{"compound": "Sn4Se5Te3", "space_group": "Cm", "method": "PBE+D3(BJ)", "ρ_calc [g/cm3]": 6.031, "avg. NN distance r_NN [Å]": 2.755, "lattice parameter along the a axis [Å]": 24.41, "b lattice parameter [Å]": 4.270, "length of lattice vector c [Å]": 6.882, "∠(a, c) of the conventional cell [degrees]": 105.9}
{"compound": "tetragonal Na₂Zn₂CSe", "space_group": "P4mm, no. 99", "method": "r2SCAN", "calculated minimum vertical band gap [eV]": 1.005}
{"compound": "monoclinic In₂SnSiO₇", "space_group": "Cm, no. 8", "method": "SevenNet-l3i5 (machine-learned potential)", "bulk modulus B_0 [GPa]": 106}
{"compound": "orthorhombic Co₃NiSi₈", "space_group": "Pmmm, no. 47", "system": "+1% [001] uniaxial strain", "method": "PBE", "lattice parameter along the a axis [Å]": 3.795, "b lattice parameter [Å]": 5.346, "length of lattice vector c [Å]": 7.653, "ρ_calc [g/cm3]": 4.921, "avg. NN distance r_NN [Å]": 2.316, "distance from cobalt to the closest atom in its first coordination shell [Å]": 2.310}
{"compound": "TiTaO4", "space_group": "P-421m", "system": "-0.75% biaxial strain in the (001) plane", "method": "r2SCAN", "lattice strain Δd/d_0 of the (001) planes [%]": 0.721}
{"compound": "tetragonal Ba₂SbI", "space_group": "P4/mmm, no. 123", "system": "ε_biax = +2.4% in the (001) plane, all other strains zero", "method": "PBE", "remark": "doubtful", "average DOS within approximately ±0.2 eV of the Fermi level [states/eV per atom]": 0.126}
{"compound": "tetragonal HZO (HfZrO₄)", "space_group": "P4̄m2, no. 115", "system": "-1.5% [001] uniaxial strain", "method": "LDA", "calculated electronic band gap [eV]": 3.96}
{"compound": "tetragonal Sr₃HfTi₂O₉", "space_group": "P4/mmm, no. 123", "system": "-1.2% [001] uniaxial strain", "method": "PBEsol", "calculated electronic band gap [eV]": 1.80}
{"compound": "orthorhombic Ba₄MgZnAs₄", "space_group": "I222, no. 23", "system": "ε_biax = -1.5% in the (001) plane", "method": "PBE", "CBM effective mass [mₑ]": 0.36}
{"compound": "rhombohedral copper gallium telluride (CuGaTe₂)", "space_group": "R3m, no. 160", "method": "PBE", "mean atomic volume [Å^3/atom]": 29.4}
{"compound": "niobium disulfide (NbS₂)", "system": "two-dimensional crystal, in the NbSe₂ lattice", "method": "AM05", "minimum optical phonon frequency ω_min at the Γ point (imaginary modes negative) [1/cm]": 189.3}
{"compound": "HfVO4", "space_group": "Pmc21", "method": "PBE", "remark": "doubtful: it includes the strain energy of another functional's geometry", "ΔH_f [eV atom⁻¹]": -2.88}